At the LAK on r2SCAN geometries level, an In atom (bonded to 5 O at 2.07 to 2.39 Å) in amorphous InGaZnO4 of low density (5.53 g/cm³) (defect-free, quenched sample 5) (remark: such values missed their lab check, which had only other elements; a learned potential made the glass; the sign means little, as η is near 1) shows a nuclear quadrupole interaction constant C_Q(¹¹⁵In) of 187 MHz.